DFT results

Compound; Symmetry; Theory; Result
Ba2ScAg3Sb4; P-4m2; r2SCAN+rVV10; states at the Fermi level 0.45 per eV per atom
La3Ga8; Immm; DFT-r2SCAN; "mean Bader basin volume (La) 23.9 Å³; mean Bader basin volume (Ga) 21.4 Å³"
Y3ZrSb4; Cmmm; r2SCAN+rVV10; "nearest neighbours (Zr–Sb) 2.98 Å; nearest neighbours (Y–Sb) 3.04 Å"
Mg3Pd; Pmmn; DFT-r2SCAN; "interband ε2 (3 eV) 8.0; interband ε2 (5 eV) 2.6"
Zr6CP2; C2/m; DFT-r2SCAN; "mean Bader basin volume (Zr) 17.3 Å³; mean Bader basin volume (C) 14.6 Å³; mean Bader basin volume (P) 22.7 Å³"
KRu2O8; C2/m; DFT-r2SCAN; "plasma frequency 0.78 eV; rms Fermi velocity 0.82 ×10⁵ m/s; resistivity times mean free path 69.5 ×10⁻¹⁶ Ω m²; lowest plasma frequency 0.63 eV; highest plasma frequency 0.89 eV; resistivity times mean free path along best axis 59.1 ×10⁻¹⁶ Ω m²"
LuBiO2; R-3m; DFT-r2SCAN; "elastic constant (C11) 206 GPa; elastic constant (C12) 77.0 GPa; elastic constant (C13) 63.6 GPa; elastic constant (C33) 277 GPa; elastic constant (C44) 21.1 GPa; elastic constant (C14) -3.7 GPa"
KAlH4P4O14; P-1; r2SCAN+rVV10; "elastic constant (C45) -14.7 GPa; elastic constant (C46) 7.5 GPa; elastic constant (C56) 8.3 GPa"